At the r2SCAN level, Co6NbTa in Fm-3m shows an a-axis length of 7.203 Å.

When ZrSiTe (P4/nmm) is measured, a = 3.692 Å (tetragonal). At the PBEsol level, ZrSiTe in P4/nmm shows an a-axis length of 3.717 Å and a c of 8.893 Å.

At the PBE level, the Cl(C) defect (next to 6 Ti) in C4NbTi3 in R-3m (1 in 16) shows an a-axis length of 3.128 Å, a c of 30.51 Å, an average bond length at the dopant site (6 nearest neighbors) of 2.387 Å and a ΔV_atom/V_atom of 3.015 %.

At the PBEsol level, the S(N) defect in AsGa2N in R3m (1 in 7) shows an a-axis length of 3.677 Å, a c of 17.94 Å, an average bond length at the dopant site (4 nearest neighbors) of 2.519 Å and a ΔV_atom/V_atom of 5.038 %.